{"formula": "the reaction MoO2Cl* → MoOCl* + O* on Mo(111)", "xc": "optB88-vdW//rev-vdW-DF2", "remark": "the same calculation in rev-vdW-DF2 missed its lab check", "activation barrier from the adsorbed reactant [eV]": 0.89}
{"formula": "elementary step CHCCCHCHC* + * → CCHCHC* + CHC* on Rh(211)", "xc": "RPBE//rev-vdW-DF2", "activation barrier from the adsorbed reactant [eV]": 1.32}